Simulation summary

## Nd3AcCu4O12 (Im-3)
r²SCAN results
mass of O2 liberated in step 1 per unit mass of starting material: 0.7 %

## Ti22Ta2O49 (Pm)
r2SCAN+U results
mass of O2 liberated in step 1 per unit mass of starting material: 0.7 %

## Ba2ZnNiO5 (#187)
r2SCAN+U results
mass of O2 liberated in step 1 per unit mass of starting material: 3.3 %

## Sr2NiNbO6 (I4/m)
r2SCAN+U results
mass of O2 liberated in step 1 per unit mass of starting material: 1.9 %

## MnSn3O8 (#47)
r2SCAN+rVV10 results
mass of O2 liberated in step 1 per unit mass of starting material: 1.8 %